First-principles data

r2SCAN+rVV10 gives K2HF (No. 123) a formation energy of -1.63 eV per atom.

DFT-r2SCAN predicts that SrPd2Sb2 (P4/nmm) has a formation energy of -0.83 eV per atom.

DFT-r2SCAN gives Li3Lu3AlSi2 (P-62m) a mean atomic volume of 19.4 Å3/atom.

DFT-r2SCAN predicts that LiMoN2 (R3m) (remark: the magnetic order is undecided) has a largest atomic magnetic moment of 0.12 μ_B, a saturation magnetization of 0.09 T, an absolute DOS spin polarization at E_F of 32 % and a ferromagnetic stabilization energy relative to the lowest competing magnetic order of 1.6 meV per magnetic atom.

r2SCAN+rVV10 predicts that ClO2PF6 (No. 35) has a magnetic moment of 0.00 μB per atom.

DFT-PBEsol gives SrAu2Zn3 (P6/mmm) a mean atomic volume of 19.0 Å3/atom.

rev-vdW-DF2 gives AlScSe3 (No. 12) a calculated density of 4.21 g cm⁻³ and a ΔE vs. competing phases of 53 meV atom⁻¹.

r2SCAN+rVV10 gives ordered Mg0.5Hg0.5Br (No. 166) a mean atomic volume of 28.9 Å3/atom.

r2SCAN+rVV10 gives PdNaCsP2 (No. 63) a calculated density of 4.33 g cm⁻³ and an atomization energy per atom of 3.31 eV per atom.

r2SCAN+rVV10 predicts that Y4N2S3 (No. 164) has a magnetic moment of 0.00 μB per atom.

DFT-r2SCAN predicts that Ga2ZnLi2 (No. 166) has a magnetic moment of 0.00 μB per atom.

DFT-r2SCAN predicts that Al3WB8 (No. 191) has a magnetic moment of 0.00 μB per atom.